r2SCAN meta-GGA predicts that Fe₈CoP [P6₃/mmc, No. 194] has a magnetization M of 2.22 μB per atom. r2SCAN meta-GGA predicts that Sc₆MnNi [Pmc2₁, No. 26] has a magnetization M of 0.00 μB per atom. r2SCAN meta-GGA predicts that Mg₃Ga₂O₄ [R-3m, No. 166] has a magnetization M of 0.00 μB per atom. r2SCAN meta-GGA predicts that ZnGeF₄ [Pnma, No. 62] has a magnetization M of 0.00 μB per atom.